Calculated properties

1. W2NiB2 (space group Immm, orthorhombic), (010) surface plane, 4.5 Å thin film: HSE06 hybrid DFT (remark: doubtful) calculated lowest direct bandgap 0.686 eV
2. Al4N3P (space group P3m1), (11-20) surface, 6.5 Å film: optB88-vdW calculated lowest direct bandgap 1.585 eV